{"formula": "ligand redistribution MoOCl₃(g) + Al(CH₃)₃(g) → MoO(CH₃)Cl₂(g) + Al(CH₃)₂Cl(g)", "xc": "ωB97X-D3(BJ)", "entropy of reaction at 298 K and 1 bar [J/(mol K)]": -2.1, "zero-point vibrational energy contribution to the heat of reaction [kJ mol⁻¹]": 3.8}
{"formula": "dimer-reconstructed Si(100)-(2×1) surface with each dimer atom capped by one H", "case": "etch step (*Si)2(*SiH)Si(OH) + H2O(g) + H2O(g) → (*Si)(*SiH)Si(OH)2 + *SiH + H2O(g) (H2O breaking the Si-Si back bond, with a second H2O as the proton's relay), A = 1.18 nm² per surface cell", "xc": "RPBE//r2SCAN+rVV10", "remark": "r2SCAN+rVV10 missed its lab check on barriers", "barrier height measured from the adsorbed state [eV]": 1.87, "transition-state energy vs. reactants at infinite separation [eV]": 1.72, "barrier for the reverse step, starting from the adsorbed products [eV]": 1.46}
{"formula": "Cr interstitial inside the layer of free-standing monolayer 2H-WSe₂", "xc": "r2SCAN+rVV10", "equilibrium charge state at midgap [e]": 0.00}
{"formula": "pristine (100) surface of TiN", "case": "reaction [C6H5N]H* + MoF6 → [C6H5N]MoF5* + HF at a full inhibitor layer of aniline (bound by aniline → C6H6N* + ½ H2; 4.5 per nm²), slab cell with a surface area of 1.78 nm²", "xc": "r2SCAN+rVV10", "remark": "not checked against measurements", "ΔE_rxn (separated reactants → adsorbed products) [eV]": -0.38, "energy of the separated products relative to the separated reactants [eV]": -0.66}
{"formula": "cleavage of the WF₃–H bond in gas-phase WHF₃", "xc": "CCSD(T)//ωB97X-D3(BJ)", "remark": "not checked against measurements; a ground state's spin is unsure", "bond dissociation energy at 0 K [eV]": 2.83}
{"formula": "acetylacetone (enol) adsorbed on hydroxylated monoclinic HfO2(-111), with 2.3 terminal OH and 2.3 bridging OH per nm²", "case": "coverage 0.76 per nm², reacted: split into C5H7O2 (on Hf) and H (on O), 1 O-H bond opened", "xc": "HSE06-D3//r2SCAN+rVV10", "remark": "not checked against measurements; other products may be lower", "E_ads for reactive adsorption from the gas phase (negative if exothermic) [eV]": -2.03}
{"formula": "BN", "sg": "F4̄3m", "case": "[111] tensile deformation with full transverse and shear relaxation", "xc": "r2SCAN", "σ_true at 10% tensile strain [GPa]": 55.2, "σ_true at 10.6% tensile strain [GPa]": 54.0, "σ_true at 11.2% tensile strain [GPa]": 51.9, "σ_true at 12.5% tensile strain [GPa]": 34.0}
{"formula": "MgH⁻ + NH₂ channel of dissociative attachment to MgH(NH₂) in the gas phase", "xc": "r2SCAN-D4//ωB97X-D3(BJ)", "remark": "not checked against measurements", "0 K thermochemical threshold energy [eV]": 2.66}
{"formula": "LaPt", "sg": "Cmcm", "case": "axes a < c < b", "xc": "RPBE + Boltzmann transport with electron-phonon scattering", "remark": "the same calculation in r2SCAN missed its lab check", "ρph along the a axis at 295 K [μΩ cm]": 17.7, "phonon-limited electrical resistivity along b at 295 K [μΩ cm]": 23.6, "phonon-limited electrical resistivity along c at 295 K [μΩ cm]": 12.7, "295 K lattice-scattering resistivity ρph (harmonic mean over the three principal axes) [μΩ cm]": 16.9, "electron mean free path λ at 295 K, from the ρλ product and the phonon-limited resistivity [nm]": 7.03}
{"formula": "Ag", "sg": "Fm-3m", "case": "Fe on Ag's site at the top of the slip by 1/6[11-2] on (111)", "xc": "r2SCAN", "remark": "not checked against measurements", "segregation energy at the site closest to the fault plane (negative = bound) [eV]": 0.014, "ΔE_seg (most favorable site near the fault, negative = segregation favored) [eV]": 0.003, "change in fault energy per 1% of sites, estimated for a dilute random solid solution [mJ/m²]": 0.4}
{"formula": "non-crystalline InGaZnO₄", "case": "Zn atom (bonded to 5 O; 2.49 Å from the defect) at interstitial H (charge +1; as a hydroxyl; nearest metals Ga at 2.3 Å, Zn at 2.5 Å, Zn at 2.5 Å, In at 2.6 Å and Zn at 2.7 Å)", "xc": "r2SCAN", "remark": "such values missed their lab check; a learned potential made the glass", "⁶⁷Zn NQCC (C_Q) [MHz]": 22.5, "quadrupolar asymmetry": 0.79}
{"formula": "cyclo[C(CH2CH3)(SiI3)CHCHCHCH] adsorbed on Ni-terminated δ-Ni2Si(100) (axes b < a < c)", "xc": "optB88-vdW//rev-vdW-DF2", "remark": "the same calculation in rev-vdW-DF2 missed its lab check on binding energies", "Gibbs adsorption energy within the harmonic approximation at 200 °C and 10 Pa [eV]": -0.45, "Gibbs adsorption energy within the harmonic approximation at 300 °C and 10 Pa [eV]": -0.11, "Gibbs adsorption energy within the harmonic approximation at 400 °C and 10 Pa [eV]": 0.21}
{"formula": "adsorbed NO layer on N-terminated ε-phase TaN(101̄1)", "case": "lateral cell area: 1.12 nm²", "xc": "r2SCAN+rVV10//rev-vdW-DF2", "remark": "not checked against measurements; the surface itself rearranges; at best metastable in rev-vdW-DF2; may be too high, as it was run without spin", "average adsorption energy per adsorbate at a coverage of 6.3 nm⁻² (negative if bound) [eV]": -3.15}
{"formula": "reaction of HCl with Al(OH)₂(H₂O)–SbH₂ (model compound for AlSb) that cleaves the Al–Sb linkage in aqueous solution", "case": "3 more waters included explicitly, 1 mol dm⁻³ etchant with its components already associated, metal first takes up the new ligand", "xc": "r2SCAN-D4/SMD//B3LYP-D4", "remark": "this method missed its lab check; the metal has fewer neighbors than in many solids, so may react far more easily than its film; the metal may hold too few waters; ωB97M-V's barriers on metals are below measured ones", "largest free energy barrier at 25 °C measured from the reactants or any preceding minimum [kJ mol⁻¹]": 31.5, "decadic logarithm of the Eyring–Polanyi rate per bond in s⁻¹ at 25 °C with the pre-formed etchant complex at 1 mol dm⁻³": 7.3}
{"formula": "Fd-3m Ge_(1−x)Bi_x with x = 0.463% (2.0×10²⁰ substitutional Bi atoms per cm³)", "case": "periodic neutral impurities, r2SCAN lattice of the undoped host, spin-orbit coupling neglected, conduction band minimum taken at the L point", "xc": "LAK on r2SCAN geometries", "remark": "not checked against measurements", "doping-induced valence band edge shift (aligned at the host cores) [eV]": -0.012, "valence-band-edge spectral weight after doping [%]": 100, "atom-projected weight of Bi at the valence band edge EV [%]": 0.6, "dopant-induced CB edge shift (host-core reference) [eV]": -0.035, "CBM spectral weight [%]": 97, "Bi character of the CBM [%]": 1.4}
{"formula": "bare Mo(110) slab", "case": "inhibitor layer of pentanenitrile (bound by BuCN → C5H8N* + ½ H2), slab cell with a surface area of 1.54 nm²", "xc": "rev-vdW-DF2//r2SCAN+rVV10", "remark": "r2SCAN+rVV10 missed its lab check on layers' densities and losses", "differential reaction energy per molecule between coverages of 0 and 0.7 nm⁻² [eV]": -3.32, "differential reaction energy per molecule between coverages of 0.7 and 1.3 nm⁻² [eV]": -3.31, "differential reaction energy per molecule between coverages of 1.3 and 2 nm⁻² [eV]": -2.79, "differential reaction energy per molecule between coverages of 2 and 2.6 nm⁻² [eV]": -1.84, "differential reaction energy per molecule between coverages of 2.6 and 3.3 nm⁻² [eV]": -0.07}